Computed values

V3Cr4 (space group R3m), (11-20) surface, 8.1 Å film by PBEsol -> DOS within ~0.2 eV of E_F 0.992 states/eV per atom
Sr2MnO3F (space group P4/nmm) by HSE06 (remark: not the ground state) -> DOS within ~0.4 eV of E_F 0.002 states/eV per atom, largest single-site spin moment (m_max) 3.403 Bohr magnetons
strontium peroxide (space group C2/c, monoclinic) by HSE06 -> calculated band gap 5.12 eV
Bi₂OS₂ (space group P4/nmm, tetragonal) by EV93 -> threshold energy for strong absorption (10 per micrometer) 1.644 eV, R(589 nm) 43.37 %, refractive index n (λ = 589 nm) 4.192, imaginary part of the refractive index at 589 nm 1.629, refractive index n (λ = 193 nm) 1.176, imaginary part of the refractive index at 193 nm 2.146
Al₃IrHf₃Si₂ (space group P-62m, hexagonal), (10-10) slab, 5.7 Å thick film by PBEsol -> calculated band gap 0.00 eV
B₂NP (space group Pmn2₁, orthorhombic) by r2SCAN -> hole effective mass (harmonic mean over directions) 0.349 m_e
Al₂Zn₂Sm (space group I4/mmm, tetragonal) by PBEsol (remark: not the ground state) -> calculated band gap 0.00 eV
δ-Al₃Pd₂, lead substitutional on palladium, with 5.56% lead by HSE06 -> DOS within ~0.4 eV of E_F 0.179 states/eV per atom
Bi₇Ba₄Sb (space group P2/m, monoclinic) by MACE-MPA-0 (machine-learned potential) -> heat of formation -0.59 eV atom⁻¹
Cu3Au-type InNi₃, manganese substitutional on nickel, with 16.7% manganese by PBEsol -> DOS within ~0.4 eV of E_F 0.744 states/eV per atom, degree of spin polarisation around E_F -35.11 %, total spin magnetic moment of the cell 4.931 Bohr magnetons, largest single-site spin moment (m_max) 3.568 Bohr magnetons
MgRb₂ClBr₃ (space group Immm, orthorhombic), (100) slab, 5.0 Å thick film by r2SCAN -> calculated minimum direct band gap 4.861 eV
Cr3GaHfSe8 (space group R3m), neutral Se vacancy (next to 2 Cr and 1 Hf), 26-atom cell by r2SCAN (remark: doubtful: the moment doesn't fit the electron count, so bands are partly filled on this k-mesh) -> total spin magnetic moment of the cell 19.49 Bohr magnetons, largest single-site spin moment (m_max) 3.446 Bohr magnetons